When a pair made of Al-site C and an Al monovacancy (C(Al)–V(Al)) in sapphire (Al2O3) (charge +3, C3 symmetry, atom: the defect's C, with 3 O as neighbours) is calculated with r²SCAN (remark: the ground state's spin is unsure), the highest single-atom vibrational wavenumber with all other atoms frozen is 1284 cm-1, the ν̃_E (intermediate-stiffness axis, all other atoms fixed) is 1279 cm-1 and the lowest principal Einstein frequency of the atom with the rest of the lattice held fixed is 719 cm-1.
We ran r²SCAN on a pair made of Ga-site Al and a N interstitial (Al(Ga)–N(i)) in wurtzite GaN (charge 0, C1 symmetry, atom: the defect's N, with 1 N, 1 Al and 1 Ga as neighbours) and found that its highest single-atom vibrational wavenumber with all other atoms frozen is 976 cm-1, its ν̃_E (intermediate-stiffness axis, all other atoms fixed) is 680 cm-1 and its lowest principal Einstein frequency of the atom with the rest of the lattice held fixed is 261 cm-1.
When C on B's site next to Mg on B's site in h-BN (P63/mmc) (at the measured lattice, charge 0, C1 symmetry, atom: the defect's C, with 3 N as neighbours) is calculated with r²SCAN, the highest single-atom vibrational wavenumber with all other atoms frozen is 1290 cm-1, the ν̃_E (intermediate-stiffness axis, all other atoms fixed) is 1114 cm-1 and the lowest principal Einstein frequency of the atom with the rest of the lattice held fixed is 696 cm-1.
When a pair made of Si-site B and antisite O on the N sublattice (B(Si)–O(N)) in sinoite (Si2N2O) (charge 0, C1 symmetry, atom: the defect's B, with 1 O and 2 N as neighbours) is calculated with r²SCAN, the highest single-atom vibrational wavenumber with all other atoms frozen is 1024 cm-1, the ν̃_E (intermediate-stiffness axis, all other atoms fixed) is 923 cm-1 and the lowest principal Einstein frequency of the atom with the rest of the lattice held fixed is 600 cm-1.
We ran r²SCAN on a pair made of Y-site Hf and Y-site Si (Hf(Y)–Si(Y)) in cubic Y2O3 (Ia-3, no. 206) (charge 0, C1 symmetry, atom: the defect's Si, with 3 O and 3 Y as neighbours) and found that its highest single-atom vibrational wavenumber with all other atoms frozen is 546 cm-1, its ν̃_E (intermediate-stiffness axis, all other atoms fixed) is 521 cm-1 and its lowest principal Einstein frequency of the atom with the rest of the lattice held fixed is 458 cm-1.
We ran r²SCAN on a pair made of Zn-site Ag and H at an interstitial site (Ag(Zn)–H(i)) in zinc-blende ZnS (charge 0, C3v symmetry, atom: the defect's H, with 1 S and 1 Ag as neighbours) and found that its highest single-atom vibrational wavenumber with all other atoms frozen is 2301 cm-1, its ν̃_E (intermediate-stiffness axis, all other atoms fixed) is 503 cm-1 and its lowest principal Einstein frequency of the atom with the rest of the lattice held fixed is 502 cm-1.
When N on O's site next to N on O's site in monoclinic ZrO2 (P21/c) (charge +1, at a 3-fold site of O, C1 symmetry, atom: one of the defect's two N, with 1 N, 3 Zr and 3 O as neighbours) is calculated with r²SCAN, the highest single-atom vibrational wavenumber with all other atoms frozen is 844 cm-1, the ν̃_E (intermediate-stiffness axis, all other atoms fixed) is 536 cm-1 and the lowest principal Einstein frequency of the atom with the rest of the lattice held fixed is 444 cm-1.
When a pair made of Zn-site Na and an O monovacancy (Na(Zn)–V(O)) in zincite (ZnO) (charge +1, C1 but nearly Cs symmetry, atom: the defect's Na, with 3 O as neighbours) is calculated with RPBE at r2SCAN's lattice, the highest single-atom vibrational wavenumber with all other atoms frozen is 274 cm-1.
We ran RPBE at r2SCAN's lattice on a pair made of Al-site Be and a N monovacancy (Be(Al)–V(N)) in wurtzite AlN (charge +1, Cs symmetry, atom: the defect's Be, with 3 N as neighbours) and found that its highest single-atom vibrational wavenumber with all other atoms frozen is 696 cm-1.
We ran HSE06 at r2SCAN's lattice on Be on Ga's site next to Ca on Ga's site in beta-Ga2O3 (C2/m) (charge -1, at a 4-fold site of Ga and a 6-fold site of Ga, C1 symmetry, atom: the defect's Be, with 4 O as neighbours) and found that its highest single-atom vibrational wavenumber with all other atoms frozen is 681 cm-1.
When Li on Be's site next to interstitial H in wurtzite BeO (P63mc) (charge 0, Cs symmetry, atom: the defect's H, with 1 O and 1 Li as neighbours) is calculated with r²SCAN, the highest single-atom vibrational wavenumber with all other atoms frozen is 3654 cm-1, the ν̃_E (intermediate-stiffness axis, all other atoms fixed) is 769 cm-1 and the lowest principal Einstein frequency of the atom with the rest of the lattice held fixed is 667 cm-1.
When a pair made of Hf-site Si and Hf-site Ti (Si(Hf)–Ti(Hf)) in baddeleyite-type HfO2 (charge -1, C1 symmetry, atom: the defect's Si, with 4 O and 1 Ti as neighbours) is calculated with r²SCAN, the highest single-atom vibrational wavenumber with all other atoms frozen is 634 cm-1, the ν̃_E (intermediate-stiffness axis, all other atoms fixed) is 623 cm-1 and the lowest principal Einstein frequency of the atom with the rest of the lattice held fixed is 504 cm-1.